Calculated properties

| Crystal | Space group | System | Theory | Remark | Result | experimental value |
|---|---|---|---|---|---|---|
| calcium zirconium manganese silicide (CaZrMn$_4$Si$_4$) | P4/mmm | - | r2SCAN + SOC | - | magnetic anisotropy constant K 1.08 MJ/m³; E$_{MCA}$ 0.26 meV per magnetic atom | - |
| Ge$_2$La$_2$NY$_2$ | I4/mmm | - | r2SCAN | - | Drude plasma energy ħΩ_p 2.04 eV; rms electron group velocity at E$_F$ 3.51 ×10⁵ m/s; resistivity–mean free path product (ρλ) 42.2 ×10⁻¹⁶ Ω m²; minimum unscreened plasma frequency 0.60 eV; highest plasma frequency ω$_p$ in any direction 2.46 eV; product of bulk resistivity and mean free path (ρ$_{0λ}$) along the optimal axis 29.0 ×10⁻¹⁶ Ω m² | - |
| AsIrMnO$_6$ | P$\bar{3}$1c | - | r2SCAN | - | magnon stiffness constant D 582 meV Å²; exchange constant A 7.2 pJ/m | - |
| magnesium sulphide | P6$_3$mc | - | r2SCAN | - | α$_h$ 2.46; polaron binding energy E$_p$ (holes) 137 meV | - |
| anorthite (CAS2) | P$\bar{1}$ | holes in the valence band | r2SCAN + SOC | The holes are so heavy that they may hop rather than move in bands, which the calculation assumes | maximum S²σ/τ at room temperature 5.0 ×10¹⁰ W/(m K² s) | - |
| CoRhIr$_2$ intermetallic | Cm | - | r2SCAN | - | Co quadrupolar asymmetry parameter η$_Q$ 0.02; Rh quadrupolar asymmetry parameter η$_Q$ 0.79 | - |
| tantalum ruthenium boride (Ta$_7$Ru$_6$B$_8$) | P6/m | - | r2SCAN | - | lowest volume plasmon energy E$_p$ 22.93 eV; spectral width of the indefinite-permittivity range 0.00 eV | - |
| In$_2$Ir$_2$MgRhY$_3$ | Amm2 | - | r2SCAN | - | electric field gradient V$_{zz}$ at Ir 22.4 ×10²¹ V/m²; Ir quadrupolar asymmetry parameter η$_Q$ 0.58; Ir NQCC (absolute value) 443 MHz; max. NQR freq. (Ir) 234 MHz | - |
| 3R-MoS2 | R3m | Nb on Mo's site, in the growth that favours it most | r2SCAN+rVV10 with HSE06 band edges | - | formation energy E$_f$ of the defect with charge 0 for a Fermi level at the top of the valence band 0.12 eV; formation energy E$_f$ of the defect with charge -1 for a Fermi level at the top of the valence band 0.20 eV | - |
| lanthanum aluminum silicide (La$_2$AlSi) | P2$_1$/m | - | r2SCAN | - | number of 5d electrons per lanthanum atom in filled states 2.1; lanthanum 5d band centre (filled states only, Fermi level at zero) -1.53 eV; number of 4f electrons per lanthanum atom in filled states 0.1; lanthanum 4f band centre (filled states only, Fermi level at zero) -1.26 eV; number of 3p electrons per aluminum atom in filled states 2.1; aluminum 3p band centre (filled states only, Fermi level at zero) -1.86 eV | - |
| CaHfAu$_2$ intermetallic | P4/mmm | - | r2SCAN | - | Hf NQCC (absolute value) 474 MHz; max. NQR freq. (Hf) 102 MHz; electric field gradient V$_{zz}$ at Au -4.27 ×10²¹ V/m²; Au quadrupolar asymmetry parameter η$_Q$ 0.00; Au NQCC (absolute value) 56.5 MHz; max. NQR freq. (Au) 28.3 MHz | - |
| amorphous Sb8Se92 | - | - | r2SCAN with HSE06's shift | - | theoretical optical gap E$_{opt}$ from Tauc extrapolation 1.522 eV; refractive index (1550 nm) 2.679 | - |
| lanthanum nickel iridium germanide (LaNiIrGe$_2$) | I$\bar{4}$m2 | - | r2SCAN + SOC | - | magnetic anisotropy constant K 0.034 MJ/m³; E$_{MCA}$ 0.019 meV per magnetic atom | - |
| barium yttrium palladium oxide (Ba$_3$YPd$_2$O$_9$) | P6$_3$/mmc | - | HSE06 | - | magnitude of the largest Pd magnetic moment within atomic spheres 0.18 μ_B; magnitude of the largest O magnetic moment within atomic spheres 0.14 μ_B | - |
| Mo2SeS3 | P3m1 | - | HSE06 + SOC | - | undoped electrical conductivity over relaxation time along the c axis at 600 K 2.2e-05 ×10¹⁸ per Ω m s; undoped electrical conductivity over relaxation time along the c axis at 900 K 0.0015 ×10¹⁸ per Ω m s | - |
| TiV$_3$Fe$_4$ intermetallic | P4/mmm | - | r2SCAN + SOC | - | magnetic anisotropy constant K -0.0084 MJ/m³; E$_{MCA}$ -0.0008 meV per magnetic atom | - |
| Sc2RhPtGa4 | Amm2 | - | r2SCAN | - | electric field gradient V$_{zz}$ at Pt 15.0 ×10²¹ V/m²; Pt quadrupolar asymmetry parameter η$_Q$ 0.05 | - |
| K(110) deposited on LiAlO$_2$(100) | - | - | r2SCAN+rVV10 | - | interface distance d$_{int}$ 2.01 Å | - |
| Sc11Nb3O24 | P1 | W on Nb's site, site 1a at 0.51 0.32 0.65, in the growth that favours it most | r2SCAN with HSE06 band edges | further charges may be stable | formation energy E$_f$ of the defect with charge +1 for a Fermi level at the top of the valence band -3.23 eV; formation energy E$_f$ of the defect with charge 0 for a Fermi level at the top of the valence band 0.41 eV | - |
| sodium orthogermanate | P$\bar{1}$ | Al incorporated on the Ge sublattice (Al$_\text{Ge}$), under the most favorable growth conditions for the defect | r2SCAN with HSE06 band edges | further charges may be stable | formation energy E$_f$ of the defect with charge +1 for a Fermi level at the top of the valence band 0.43 eV; formation energy E$_f$ of the defect with charge 0 for a Fermi level at the top of the valence band 0.33 eV; formation energy E$_f$ of the defect with charge -1 for a Fermi level at the top of the valence band 2.92 eV | - |
| barium zincate | P3$_1$21 | La incorporated on the Ba sublattice (La$_\text{Ba}$) | r2SCAN with HSE06 band edges | further charges may be stable | transition level ε(+/0) measured from the VBM 3.91 eV; transition level ε(+/0) measured down from the CBM 0.03 eV | - |
| Cu2ZnSnSe4 | I-42m | on the HSE06 structure | G₀W₀@HSE06 | - | theoretical direct gap E$_g$^dir 0.98 eV | Cu2ZnSnSe4 (I-4): band gap 1.05 eV (single crystal, electrolyte electroreflectance) |
| titanium monotelluride | Pnma | - | r2SCAN | The state that began with all its spins parallel has moments of quite other sizes, and lies 32 meV per spin above this order in r2SCAN, which is far more than in the model. So its spins don't follow the model, and none of these values can be relied on | Curie–Weiss temperature 222 K | - |
| FrHgCmSe3 | Cmcm | - | r2SCAN+rVV10 | - | electric field gradient V$_{zz}$ at Hg -19.6 ×10²¹ V/m²; Hg quadrupolar asymmetry parameter η$_Q$ 0.22; Hg NQCC (absolute value) 183 MHz; max. NQR freq. (Hg) 92.4 MHz | - |
| Ba2PtAuZn | P21/m | 197Au Mössbauer spectrum | r2SCAN | - | quadrupolar splitting for Au 1.90 mm/s; electric field gradient V$_{zz}$ at Au 17.9 ×10²¹ V/m²; Au quadrupolar asymmetry parameter η$_Q$ 0.07 | - |
| FePd4In | C2/m | - | r2SCAN + SOC | - | Fe orbital magnetic moment (spin quantization axis along b) 0.064 μ_B; orbital moment μ$_L$ of Fe for spins parallel to [1 0 −0.19] 0.065 μ_B | - |
| In$_{0.375}$Al$_{0.5}$Ga$_{0.125}$N/GaN interface, (10$\bar{1}$0) orientation, at the in-plane lattice constant of GaN | - | - | HSE06 + SOC | this method failed a lab check: barrier for holes | ΔE$_v$ (first layer relative to the second layer) -0.112 eV | - |
| BaTi5O11 | P21/c | Nb on Ti's site, site 4e at 0.48 0.51 0.73, in the growth that favours it most | r2SCAN with HSE06 band edges | further charges may be stable | formation energy E$_f$ of the defect with charge +1 for a Fermi level at the top of the valence band -3.57 eV | - |
| strontium iron iridium phosphide (SrFeIrP$_2$) | I$\bar{4}$m2 | - | r2SCAN | - | electric field gradient V$_{zz}$ at Ir 16.0 ×10²¹ V/m²; Ir quadrupolar asymmetry parameter η$_Q$ 0.05; Ir NQCC (absolute value) 316 MHz; max. NQR freq. (Ir) 158 MHz | - |
| strontium lanthanum iridium oxide (SrLaIrO$_6$) | P$\bar{3}$1c | - | HSE06 | - | magnitude of the largest Ir magnetic moment within atomic spheres 0.80 μ_B; magnitude of the largest O magnetic moment within atomic spheres 0.22 μ_B | - |
| thallium erbium indium bromide (TlErIn$_2$Br$_6$) | R3 | - | r2SCAN+rVV10 | 4f levels left out | theoretical E$_g$^SOC 2.92 eV; theoretical direct band gap with SOC 2.98 eV | - |
| Ag2Ga2Se3S | C2 | - | r2SCAN | - | root mean square displacement (RMSD) of Se along the crystallographic a axis at 298 K 0.128 Å; rms displacement u$_{rms}$ of Se along [010] at T = 298 K 0.114 Å; r.m.s. amplitude of thermal vibration of Se along the c-axis at T = 298 K 0.113 Å; root mean square displacement (RMSD) of S along the crystallographic a axis at 298 K 0.105 Å; rms displacement u$_{rms}$ of S along [010] at T = 298 K 0.117 Å; r.m.s. amplitude of thermal vibration of S along the c-axis at T = 298 K 0.117 Å | - |